We ran HSE06 on RaTe (Fm-3m) and found that its calculated smallest direct gap is 2.859 eV.

We ran HSE06 on AlCd (#164) (superlattice with 2/2 periodicity) (remark: doubtful: differences from other cells or methods may come from unequal k-meshes, smearings or other settings) and found that its density of states within about 0.4 eV of the Fermi level is 0.301 states/eV per atom.

We ran LDA on CsPbAlCl6 (#149) and found that its volume is 31.6 Å³/atom.

When Cd2PbS2Te (#119) (keeping the Cd2HgS2Te lattice) is calculated with r2SCAN, the lowest optical phonon at the zone centre (negative if imaginary) is -39.64 cm⁻¹.